## cubic gallium(III) arsenide, substitutional Ir impurity at the Ga site (Ir_Ga), net charge +1, 1 unpaired e⁻, 1E20 defects/cc, free-carrier scattering omitted
PBEsol (partly with r2SCAN force constants) + T-matrix and Boltzmann transport results
remark: the same calculation in r2SCAN missed its lab check on dopants that give free carriers; leaves out scattering by the defect's spin or reorientation; rough, as its electronic state depends on the k-points
lattice thermal conductivity κL at 300 K in the mass-only approximation for defect scattering: 22.4 W m-1 K-1

## reconstructed amorphous InGaZnO4 with OH, plus 6.9 HCl per nm², recoil ejection of ZnCl2 from the surface, ZnCl2 launched as a whole with 2.843 eV along the outward normal, its Zn having 2 bonds to surface Cl and lying 2.13 Å below the outermost atom, 1.16 nm² surface cell, T = 0 K, single trajectory
r2SCAN molecular dynamics results
remark: may be off, as the trajectory didn't conserve energy well; a learned potential made the glass
m(ZnCl2) within the atomic spheres at t = 26.8 fs: 0.00 Bohr magnetons
m(ZnCl2) within the atomic spheres at t = 55.3 fs: 0.00 Bohr magnetons
m(ZnCl2) within the atomic spheres at t = 92.8 fs: 0.00 Bohr magnetons
m(ZnCl2) within the atomic spheres at t = 140.8 fs: 0.00 Bohr magnetons
m(ZnCl2) within the atomic spheres at t = 202.3 fs: 0.00 Bohr magnetons
m(ZnCl2) within the atomic spheres at t = 271.3 fs: 0.00 Bohr magnetons

## unimolecular gas-phase decomposition of La(NCO)3 to La(NCO)2 + NCO
r2SCAN-D4//ωB97X-D3(BJ) results
remark: not checked against measurements
D_0: 5.06 eV

## adsorbate-free AlN(10-10), ordered monolayer of the carboxylic acid C12H24O3 (R-COOH → RCOO* + H*, R = 11-hydroxyundecyl, H* on a surface anion), 3.24 molecules per square nanometre, with 1 in the computational cell
optB88-vdW on rev-vdW-DF2 geometries results
remark: this kind of calculation missed its lab check; such changes were mostly too negative
change in work function after coating, taken as the vacuum-level step with band bending neglected: -1.29 eV

## W vacancy near the interface of amorphous HfO2 on monolayer WSe2, interface 1, 3.2 Å into the single-layer WSe2, bonded to 6 Se
HISS results
remark: one site in one model; the carrier is trapped on other atoms nearby; the defect moves or rebonds away from this site; not converged with the cell's size; the same calculation in HSE06 missed its lab check
effective correlation energy U (negative for negative-U behavior), charge state +2: 0.35 eV

## SiHCl3 adsorbed on Si-terminated RhSi(011) (MnP type, axes b < a < c) carrying 7.6 preadsorbed Cl per nm², cell cross-section 1.58 nm^2
rev-vdW-DF2 results
longest Cl–Si bond in the adsorbed species: 2.05 angstrom
r(Si–H) within the adsorbate: 1.48 angstrom

## Co(CO)4* ⟶ Co(CO)3* + CO* on Al/Co-terminated CoAl(110) with a C2H5 areal density of 3.3 per nm², cell cross-section 0.91 nm^2
harmonic transition-state theory on rev-vdW-DF2 results
remark: this method missed its lab check on clean surfaces' barriers; the barrier may be too high, as the path starts above the reactants' lowest state; may be too fast, as any rise to the separated fragments isn't counted
log10(reaction probability per collision from the gas) at 300 °C, site blocking by the layer ignored: 0.0

## vacant O site near the junction of HfSiO4 with the (001) surface of Si, HfSiO4/Si(001) interface 1 (upper Si face), 4.0 Å into the a-HfSiO4, site coordinated by 2 Hf and 1 Si
HSE06 results
remark: one site in one model; shallow levels aren't counted; includes a wider rearrangement of the stack; a nearby site is lower; a lower state of another sort isn't counted; the defect moves or rebonds away from this site; a lower structure may be missing
equilibrium charge state at EF = E_VBM of Si: 2 e
thermodynamically stable charge state for EF at the Si CBM: 0.00 e

## single V adatom on monolayer MoTe2
rev-vdW-DF2 results
remark: the same calculation in r2SCAN+rVV10 missed its lab check on metal adatoms; a closer site of lower spin may have been missed
adsorption energy relative to the free atom (negative = bound): -2.011 eV

## nitrogen vacancy near the Al2O3/Al0.25Ga0.75N(0001) interface, 0.9 Å into Al0.25Ga0.75N from interface 2, N-polarity (000-1) face of Al0.25Ga0.75N touching Al2O3, 1 bonds to Al and 3 to Ga
r2SCAN results
remark: one site in one model; shallow levels aren't counted; the defect moves or rebonds away from this site; includes a wider rearrangement of the stack
equilibrium charge state with EF = E_VBM of Al0.25Ga0.75N: 3 e
stable charge q at the Al0.25Ga0.75N conduction-band edge Fermi level position: 1 e

## baddeleyite (zirconium oxide), Si-O pair (Si_Zr–O_i), charge -2, at a 3-fold site of O, C1 symmetry, local vibrational mode: the 2nd highest of 3
HSE06 at r2SCAN's lattice results
remark: its lab check passed, but had no case like this
ω_harm (72-site cell, 1 k-point): 924 cm-1

## intermediate in the aqueous cleavage of the Si-C bond of SiF3-CH2SiH3 (a cluster model of SiC or SiCO) by H3PO4, 3 further explicit waters, etchant at 1 mol/L, associative path; at this point: adduct
ωB97M-V/SMD//B3LYP-D4 results
Si(central)–C(leaving) Wiberg index: 0.72
intrinsic atomic orbital (IAO) charge on the Si center: 1.86 e
leaving C atom charge (IAO): -1.11 e

## amorphous Ga-Zn oxide (Ga:Zn = 1:1), O atom (bonded to 2 Ga and 2 Zn; to 2 Ga and 1 Zn without the defect; 3.12 Å from the defect) at an O vacancy (charge +2; the missing O was bonded to 1 Ga and 2 Zn; nearest metals Zn at 2.5 Å, Zn at 2.5 Å, Ga at 2.8 Å, Ga at 3.1 Å and Ga at 3.4 Å)
r2SCAN results
remark: such values missed their lab check; a learned potential made the glass; includes a lasting rearrangement of the glass
¹⁷O quadrupolar coupling constant C_Q: -2.69 MHz
EFG tensor asymmetry: 0.73

## ScAl (Pm-3m), free-standing 0.78 nm diameter [110] nanowire, 12 atoms per repeat, as Al6Sc6
PBEsol on rescaled r2SCAN geometries results
remark: not checked against measurements
per-atom excess energy E_exc vs. bulk (0 K): 1.026 eV atom⁻¹
(E − E_bulk)/A at 0 K (A the nominal surface area): 1.71 J/m^2

## Ru(0001) (clean), band of the symmetric Ru-C stretch of CH3 bonded to three Ru (one mode per cell) at the reacting site after the step SiMe3* → SiMe2* + Me* (earlier: SiMe3(NMe2) dissociates at its bond to NMe2), supercell cross-section 1.0 nm²
PBEsol results
remark: the product may have lower forms
⟨d⟩ of the stretching bonds: 2.233 angstrom

## standard-density a-SiO2 network prepared by the bond-switch technique, reaction Si-O + H2 → Si-H + H-O of one molecule with one Si-O bond, site selected as typical, Si–O distance 1.61 Å, first shell of 4 O for the attacked Si and 2 Si for the leaving O, Si–O–Si = 146°
r2SCAN on r2SCAN+rVV10 geometries results
remark: not checked against measurements; the glass is a bond-switching model
E(pre-reaction complex) − E(empty glass) − E(free molecule): 0.17 eV